- 4H-SiC, defect pair of H in an interstitial position and vanadium on the Si site, 4H structure, charge state +2, at the silicon site coordinated by 4 carbon atoms at 1.88 to 1.89 Å: r2SCAN meta-GGA (remark: such values missed their lab check; the frozen core may make Si's shifts 10 to 20% too large) initial-state Si 2p core-level binding-energy shift relative to the perfect crystal, averaged over 3 atoms 3.1 Å from the defect center 0.52 eV, initial-state Si 2p core-level binding-energy shift relative to the perfect crystal, averaged over 3 atoms 3.2 Å from the defect center 1.20 eV, Si 2p binding energy shift relative to defect-free bulk in the initial-state approximation (single atom 5.1 Å from the defect centre) 1.24 eV